GGA-PBEsol predicts that a neutral Nb vacancy defect (8-fold site) in Nb2Te3 [P21/m] (30-atom supercell, Te-rich conditions) (remark: doubtful: it relaxed to a cell whose proportions differ from the given one's by over 8%) has a formation energy of 0.16 eV.